Calculated properties

HSE gives Ge2SO3 [P2_1, #4] a theoretical energy band gap of 4.19 eV.
PET-MAD-S 1.6 (machine-learned potential) predicts that GeNbSi2C3Sn [Cm, #8] has a polycrystalline shear modulus in the Voigt-Reuss-Hill approximation of 57.33 GPa, a VRH Young's modulus of 151.1 GPa, a Voigt-Reuss-Hill Poisson ratio ν_VRH of 0.318, a longitudinal sound speed in the polycrystalline material of 6.495 km/s, a S-wave velocity of the polycrystalline material of 3.357 km/s and a θ_D from elastic constants of 450.1 K.